r²SCAN run on indium gallium oxide (amorphous, 1 In per 5 Ga), 13 non-hydroxyl O atoms (those within 4 Å of the defect) at interstitial H (charge +1; as a hydroxyl; nearest metals Ga at 2.4 Å, Ga at 2.5 Å, In at 2.5 Å, Ga at 2.7 Å and Ga at 3.3 Å) (remark: not checked against measurements; a learned potential made the glass; without the cell's charged background, about 0.2 eV higher per unit of positive charge) finished: average initial-state O 1s core-level binding energy shift relative to the same atoms in the defect-free structure = 0.12 eV
r²SCAN run on amorphous In-Ga-Zn oxide (In:Ga:Zn = 2:1:2), 11 O atoms (those within 4 Å of the defect) at interstitial H (charge -1; as H on metal; nearest metals In at 1.8 Å, In at 2.0 Å, Zn at 2.4 Å, Zn at 2.7 Å and In at 3.2 Å) (remark: not checked against measurements; a learned potential made the glass; usually not the lowest form at this charge; without the cell's charged background, about 0.2 eV higher per unit of positive charge) finished: average initial-state O 1s core-level binding energy shift relative to the same atoms in the defect-free structure = -0.12 eV
r²SCAN run on gallium zinc oxide (amorphous, 5 Ga per 1 Zn), 14 O atoms (those within 4 Å of the defect) at an O vacancy holding one H (charge +1; as H on metal; the missing O was bonded to 3 Ga; nearest metals Ga at 1.8 Å, Ga at 1.8 Å, Ga at 2.0 Å, Zn at 2.9 Å and Ga at 3.0 Å) (remark: not checked against measurements; a learned potential made the glass; without the cell's charged background, about 0.2 eV higher per unit of positive charge) finished: average initial-state O 1s core-level binding energy shift relative to the same atoms in the defect-free structure = 0.09 eV